Computed values

CH<sub>3</sub>CH<sub>2</sub>I* dissociation to CH<sub>2</sub>CH<sub>2</sub>I* + H* on CH<sub>2</sub>CHCHCH<sub>2</sub>/Ru(0001) with 2.0 CH<sub>2</sub>CHCHCH<sub>2</sub> species/nm² (1.02 nm² surface supercell) was studied in rev-vdW-DF2 (remark: not checked against measurements; an adsorbed state may be short-lived), where its Δ<sub>r</sub>E for separately adsorbed species equals 0.23 eV.
the reaction SiHCl3* → SiHCl2* + Cl* on Si-terminated C54-TiSi2(111) precovered with 5.9 I per nm² (1.36 nm² cell) was studied in RPBE//rev-vdW-DF2 (remark: not checked against measurements; the surface itself rearranges; an adsorbed state may be short-lived; the layer has a lower arrangement that the search missed), where its Δ<sub>r</sub>E for separately adsorbed species equals 1.32 eV.
Within HSE06-D3(BJ)//r²SCAN+rVV10, the etch step SF4(g) → 3 F (each on 1 Si) + SF (on 1 N), with the surface's Si-N parted, and Si-N and Si-N formed (SF4 breaking its S-F bond) on bare β-Si3N4(0001) (1.50 nm² cell) (remark: not checked against measurements; the surface is metastable, as it has a lower form) is found to have a ΔE (separated reactants → product) of -8.25 eV.
the conversion of adsorbed NH<sub>2</sub> and adsorbed oxygen into adsorbed NH and adsorbed OH on Ir(100) was studied in rev-vdW-DF2 (remark: not checked against measurements), where its Δ<sub>r</sub>E for separately adsorbed species equals 0.15 eV.